{"formula": "Pb3SnSe2Te2", "sg": "R3m", "xc": "DFT (r2SCAN)", "remark": "without LO-TO splitting", "ω_max(Γ) [cm⁻¹]": 144}
{"formula": "Mo3S4SeTe", "sg": "Cm", "case": "external pressure of 6 GPa", "xc": "GFN1-xTB (tight binding)", "volume [Å^3/atom]": 17.2}